At the DFT (r2SCAN) level, the (102) surface of BaAlGeF (P4/nmm, tetragonal) shows a surface energy of 0.55 J/m².
At the DFT (r2SCAN) level, the (310) surface of Y5GeS4 (I4/m) shows a surface energy of 0.73 J/m².
According to DFT (r2SCAN), the (20-21) surface of Y3Ga3Al2SnO14 (P321, trigonal) has a surface energy of 1.36 J/m².
According to DFT (r2SCAN), the (103) surface of SmCuSb2 (P4/nmm, tetragonal) has a surface energy of 0.78 J/m².